First-principles data

With rMS-RPBEl, we obtain for TaWSe3Te [P3m1] (+1.5% shear strain between [0001] and [1-100]) a DOS near EF (about ±0.2 eV) of 0.550 states/eV per atom.